DFT results

Task: estimate the r2SCAN+rVV10 result for the reaction Si-O + HF → Si-F + H-O of one molecule with one Si-O bond in amorphous SiO2 with one OH group per six Si atoms (Si36O75H6 model) (attack at the Si of one SiO4 unit, 1.61 Å bond taken as typical, leaving O shared by 2 Si with a bridging angle of 156°) (remark: barely checked against measurements; the glass is a bond-switching model; probably about 0.2 eV too low, to judge by coupled cluster on molecules; the attacked bond doesn't fully break).
Answer: ΔE‡ (relative to the separated gas molecule and glass) 1.00 eV and transition-state energy above the molecule's lowest state beside the bond 1.25 eV

Q: What does DFT (r2SCAN) give for CaF2 (space group Fm-3m) (CaF2-type, under uniaxial tensile stress along [110]) (remark: not checked against measurements; approximate; only a few wavevectors were tested)?
A: The soft-phonon-limited theoretical strength (true stress) is 9.24 GPa and the relative elongation ΔL/L0 at the first loss of stability is 11.4 %.

Q: What does HSE06-D3(BJ)//r2SCAN+rVV10 give for the etch step PF3(g) → F (on 1 Ti) + PF2 (on 1 O and 1 Ti) (PF3 breaking its P-F bond) on pristine anatase TiO2(101) (in-plane cell area of 1.16 nm²)?
A: The calculated thin-slab energy gap before the reaction step, taking surface states into account is 4.04 eV, the highest occupied level of the slab relative to the vacuum level before reaction is -8.58 eV, the slab LUMO energy vs. vacuum before the reaction step is -4.54 eV, the calculated energy gap Eg of the thin slab with its surface states at the transition state is 3.15 eV and the calculated Eg of the thin slab with adsorbed products, surface states included is 3.47 eV.

Q: What does r2SCAN on HSE06 geometries give for a pair made of the C self-interstitial and Si-site B (C_i–B_Si) in 4H-SiC (4H polytype, charge 0, spin 1/2, on the hexagonal site of Si, about Cs symmetry, nucleus: C with 1 C at 1.52 Å and 3 Si at 1.84 to 1.94 Å, 1.52 Å from the atom with the most spin) (remark: in a test radical the isotropic part was over 25% off the all-electron value)?
A: The ¹³C isotropic hyperfine parameter a_iso is -22.3 MHz and the anisotropic ¹³C HFC A_aniso (A∥ = A_iso + 2A_aniso) is -0.69 MHz.

Q: What does HSE06 on r2SCAN geometries give for an O atom (bonded to 1 Ga and 3 Zn; 3.79 Å from the defect) at an O vacancy (charge +2; the missing O was bonded to 1 In, 1 Ga and 1 Zn; nearest metals Zn at 2.4 Å, In at 2.5 Å, Ga at 2.7 Å, Zn at 3.0 Å and In at 3.2 Å) in low-density a-InGaZnO4 (ρ = 5.53 g/cm³) (remark: such values missed their lab check; a learned potential made the glass)?
A: The ¹⁷O quadrupole coupling constant (C_Q) is 2.10 MHz.

Task: estimate the r2SCAN-D4//ωB97X-D3(BJ) result for the production of OH⁻ plus CH2CH2OH by dissociative attachment of a free electron to vapor-phase HOCH2CH2OH (parent molecule: ethylene glycol) (remark: not checked against measurements).
Answer: thermochemical reaction threshold ΔE(0 K) 2.15 eV

Q: What does RPBE//r2SCAN+rVV10 give for a neutral P atom on Ge's site in chlorine-terminated Ge(001)-2×1 surface (surface supercell of 1.28 nm²) (remark: r2SCAN+rVV10 missed its lab check)?
A: The segregation energy to the 6th atomic layer from the 9th (negative = energetically favored) is -0.11 eV and the segregation energy from the ninth atomic layer to the top atomic layer, with that site's Cl gone to the gas as ½ Cl2 (negative if favourable) is 0.39 eV.

Q: What does B2GP-PLYP-D3(BJ)//ωB97X-D3(BJ) give for gaseous Hf(EtCp) (name: (ethylcyclopentadienyl)hafnium) (remark: not checked against measurements; a ground state's spin is unsure; spin-contaminated)?
A: The vertical detachment energy of the anion is 0.28 eV.

Task: estimate the harmonic transition-state theory on optB88-vdW//rev-vdW-DF2 result for the reaction WCl6* + H* → WCl5* + HCl* on Si-terminated tetragonal WSi2(112) (remark: the same calculation in rev-vdW-DF2 missed its lab check on barriers; only an estimate, as no saddle converged).
Answer: log10 k_fwd (s⁻¹ per site, unit coverages) at 200 °C -0.8, log10 k_fwd (s⁻¹ per site, unit coverages) at 300 °C 1.5, log10 k_fwd (s⁻¹ per site, unit coverages) at 400 °C 3.2 and base-10 logarithm of the per-site reverse rate constant in s⁻¹ at 300 °C and unit coverages 4.4

Task: estimate the DFT (r2SCAN) result for a Ga atom (bonded to 4 O; 3.37 Å from the defect) at interstitial H (charge -1; as a hydroxyl; nearest metals Zn at 2.2 Å, Zn at 2.4 Å, Zn at 2.4 Å, Ga at 2.6 Å and In at 2.9 Å) in amorphous In-Ga-Zn-O (In:Ga:Zn = 1:1:4) (remark: such values missed their lab check; a learned potential made the glass; it may ionize in a larger cell; metals trap two of the electrons, and in HSE06 such forms are almost never as stable as charge +1).
Answer: ⁷¹Ga quadrupole coupling C_Q (eQV_zz/h) 15.2 MHz and electric-field-gradient (EFG) asymmetry η 0.24

Q: What does rev-vdW-DF2 give for MoOBr2* dissociation to MoBr2* + O* at the (321) surface of molybdenum (remark: this method puts whole depositions too far uphill; a pose with a barely broken bond is lower)?
A: The energy change of the surface reaction, each species adsorbed on its own is -0.61 eV.

Task: estimate the r2SCAN+rVV10 result for monoclinic (P21/c) ZrO2 with Ti on 25% of the cation sites (stress-free, one quasi-random Zr24Ti8O64 cell).
Answer: mean net Bader charge of Ti 2.35 e, mean net Bader charge of Zr 2.68 e and mean net Bader charge of O -1.30 e

Task: estimate the r2SCAN+rVV10 result for perovskite SrTiO3 with 1 Hf for Ti in 4 formula units (stress-free, space group P1) (remark: not checked against measurements; its symmetry isn't settled).
Answer: mean distance between strontium and its coordinating neighbours 2.739 Å, minimum bond length around Sr 2.564 Å, effective co-ordination number of strontium 10.8, maximum deviation of strontium from its ideal crystallographic position 0.11 Å, mean distance between hafnium and its coordinating neighbours 2.055 Å and minimum bond length around Hf 2.047 Å

Task: estimate the HSE06 on r2SCAN+rVV10 geometries result for an M-phase (P21/c) Hf0.5Zr0.5O2 (111) film with 3 layers of metal ions and vacuum on both sides (alternating Hf and Zr planes, 4 O per surface per 49 Å² cell replaced by 2 F each) (remark: this method missed its lab check; the k-mesh can miss a band edge).
Answer: IP (bulk VBM, average of both sides) 10.82 eV

Q: What does r2SCAN+rVV10 give for the band of the Ge-H stretch of GeH bonded to two Si (one mode per cell) at the reacting site after the step H* + H* → H2(g) (with both atoms from the first of two neighbouring top atoms that aren't dimerised (SiH-H and GeH-H); each site atom also has an outer H) on hydrogen-covered 2×1 silicon (001) surface (simulation cell of 2.4 nm²) (remark: the product may have lower forms)?
A: The band position (harmonic approximation) is 2062 cm-1, the anharmonic frequency (Morse estimate) is 1982 cm-1 and the vibrational wavenumber in the harmonic approximation with hydrogen exchanged for deuterium is 1468 cm-1.

Task: estimate the rev-vdW-DF2 result for *TiCl2 → *TiCl + *Cl on the N/Ti-terminated TiN(100) facet (remark: this method missed its lab check; the saddle has no imaginary mode on a rigid slab).
Answer: activation energy (Ea) relative to the adsorbed reactant state 1.65 eV